Simulation summary

Within LAK on r2SCAN geometries, a Ga atom (bonded to 4 O; 3.05 Å from the defect) at interstitial H (charge -1; as a hydroxyl; nearest metals Ga at 2.4 Å, In at 2.5 Å, In at 2.6 Å, Ga at 3.1 Å and In at 3.2 Å) in amorphous In-Ga-O with In:Ga = 1:1 (remark: such values missed their lab check; a learned potential made the glass; metals trap two of the electrons, and in HSE06 such forms are almost never as stable as charge +1; includes a lasting rearrangement of the glass) is found to have a ⁷¹Ga QCC (C_Q) of 19.4 MHz.
Ti(CH3CH(CH3)O)4 adsorbed on Si-terminated C54-TiSi2(111) precovered with 2.8 CH3CH(CH3)O per nm² (1.82 nm² surface supercell) was studied in RPBE//rev-vdW-DF2 (remark: the same calculation in rev-vdW-DF2 missed its lab check on clean surfaces; the surface itself rearranges; the search may have missed a lower arrangement of the layer; the clean surface was searched harder than the layer; it binds differently on the clean surface), where its change in adsorption energy relative to the clean surface (positive = weaker binding) equals 0.66 eV.
Within DFT-r2SCAN, an In atom (with a share of the trapped electrons; neighbours O at 2.10, 2.21, 2.34 and 2.41 Å; nearest metal In at 2.98 Å; 2.09 Å from the defect) at an O vacancy with one H 4.1 Å away (charge -1; as H on metal; the missing O was bonded to 2 Ga and 1 Zn; the metals nearest to the vacant site are In at 2.0 Å, In at 2.1 Å, In at 2.4 Å, Ga at 2.8 Å and Ga at 3.5 Å) in a-InGaZnO₄ (remark: not checked against measurements; a learned potential made the glass; it may ionize in a larger cell; metals trap two of the electrons, and in HSE06 such forms are almost never as stable as charge +1; without the cell's charged background, about 0.2 eV higher per unit of positive charge; with the core hole its sign may differ) is found to have an In 1s BE shift (initial state only) vs. mean In BE of the defect-free film of -0.09 eV and an initial-state ΔBE(In 1s) vs. the same atom without the defect of -0.17 eV.
Within vdW-DF2, HBr on unpassivated, bare Ru(10-10) (coverage 1.09 per nm², reacted: split into Br (on Ru) and H (on Ru), 1 Br-H bond opened) (remark: the same calculation in r2SCAN+rVV10 missed its lab check; other products may be lower) is found to have an energy change on reactive adsorption of the gas-phase molecule (negative if exothermic) of -2.13 eV.
Within HSE06-D3(BJ)//r2SCAN+rVV10, the reaction GaCl3(g) → GaCl2* + Cl* (dissociative adsorption; GaCl2 goes to the In atom and Cl to the N atom) at two bonded surface atoms (bare In and bare N) on clean InN (11-20) facet (surface cell area 1.40 nm²) (remark: not checked against measurements; other bonds change too) is found to have a ΔE_rxn from the separated reactants to the product of -2.11 eV.
hydroxylated MgO(111), with 13.1 bridging OH per nm², after replacing 13.1 OH per nm² by Cl (0.92 nm² cell) was studied in HSE06//r2SCAN+rVV10 (remark: a rebuilt layer, which a real surface needn't reach), where its shift of the vacuum level from the unmodified surface, relative to the potential deep in the slab equals 4.33 eV.
the second intermediate in the aqueous cleavage of the B-N bond of B(NH2)2-NHB(NH2)2 (a cluster model of boron nitride) by H3PO4 (3 further explicit waters, etchant at 1 mol/L, associative path; at this point: adduct) was studied in ωB97M-V/SMD//B3LYP-D4, where its B-N WBO (bond to leaving group) equals 0.70, its central B atomic charge (IAO) equals 0.80 e, its IAO charge on the leaving N equals -0.71 e and its B-O WBO (newly formed bond) equals 0.92.
The W(Hf)–Ga(Hf) pair in HfZrO₄ [#7] (polar orthorhombic phase, Hf and Zr in alternate (001) planes, charge 0, spin 1/2, about C1 symmetry, nucleus: Zr with 7 O at 2.02 to 2.32 Å, 3.46 Å from the atom with the most spin) was studied in DD-PBE0 on HSE06 geometries (remark: hardly checked against measurements for such a metal; the isotropic part lacks core polarization), where its anisotropic component (A∥ − A_iso)/2 of the ⁹¹Zr hyperfine tensor equals 0.45 MHz.
Within r2SCAN+rVV10//rev-vdW-DF2, the reaction PH2* → PH* + H* on Rh(100) (remark: the same calculation in rev-vdW-DF2 missed its lab check; the saddle is mainly another motion than the bond's breaking) is found to have an energy barrier for the surface reaction from the adsorbed initial state of 0.01 eV.
rock-salt MgO with 6 Be for Mg in 16 formula units (lowest arrangement found, stress-free, space group P1, pseudocubic axes a ≤ b ≤ c, single domain at 0 K and fixed strain) was studied in DFT (LDA) (remark: not checked against measurements; the rock-salt cell is probably only metastable; the rock-salt cell is far from its ideal form; r2SCAN+rVV10 misses the rise in permittivity seen in real (Be,Mg)O films), where its dielectric constant along c between fields of ±1 MV/cm equals 20.9, its field-induced polarization at 1 MV/cm along c (stiffer field polarity) equals 1.67 μC cm⁻², its stored energy density at 1 MV/cm along c (stiffer field polarity) equals 0.82 J/cm³, its dielectric polarization induced by a c-axis bias of 1 MV/cm of the softer polarity equals 1.85 μC cm⁻² and its volumetric energy density stored on charging to 1 MV/cm along c with the softer bias polarity equals 0.94 J/cm³.
gaseous VH(NHMe)3⁻ (triplet, anion of: hydridotris(methylamido)vanadium) was studied in ωB97X-D3(BJ), where its distance from central V to ligand H equals 1.756 Å, its minimum V–N distance between central atom and ligand equals 1.934 Å, its longest centre–ligand distance r_max(V–N) equals 1.953 Å, its smallest H–V–N bond angle equals 99 degrees, its widest H–V–N angle equals 122 degrees and its smallest N–V–N bond angle equals 106 degrees.
a Ga-site vacancy close to the interface of SiO₂ on the polar GaN faces (d = 1.2 Å from interface 2 into GaN, (000-1) N-face of GaN abutting SiO₂, NN: 4 N) was studied in DFT-HSE06 (remark: one site in one model; shallow levels aren't counted; the defect moves or rebonds away from this site; includes a wider rearrangement of the stack), where its q(EF = E_VBM), GaN equals 3 e and its q (EF at GaN CBM) equals -3 e.
Within LC-ωPBE-D3(BJ)/SMD//B3LYP-D4, the aqueous cleavage of the Si-N bond of SiF3-NHSiH3 (a cluster model of silicon nitride) by H2SO4 (3 further explicit waters, etchant at 1 mol/L, its parts already together, associative path) (remark: this method missed its lab check; counts from a minimum that may not be reached; rough, as its top isn't a saddle; ωB97M-V's Si-N barriers are far below those from measured etch rates) is found to have an activation free energy at 25 °C (largest rise from the reactants or any earlier minimum, on or off the pathway) of 62.0 kJ/mol and a log10 of the per-bond transition state theory rate in s⁻¹ at 25 °C with 1 M preformed etchant complex of 1.9.
The band of the Si-O stretch of OH bonded to Si (mixed with the bend of OH bonded to Si; motion of the slab's own bonds; 6 modes per cell) at the reacting site before the step O-H* + Mo(NMe2)4 → O-Mo(NMe2)3* + HNMe2 on α-cristobalite SiO₂(101) slab bearing 4.9 single silanols (≡Si-OH) per square nanometer of surface (1.6 nm² supercell) was studied in DFT-PBEsol, where its average interatomic distance in the bonds that stretch equals 1.641 Å.
Within DD-PBE0 on r2SCAN+rVV10 geometries, perovskite-type SrZrO₃ with 1 Sr on the Zr sublattice and 1 vacancy on the O sublattice per 8 formula units (lowest-energy configuration found, zero stress, space group P1) (remark: not checked against measurements) is found to have a calculated E_gap of 4.62 eV.
Within RPBE, a single P adatom on Ag(111) (remark: not checked against measurements) is found to have an Ead, free-atom reference (negative for exothermic adsorption) of -2.433 eV.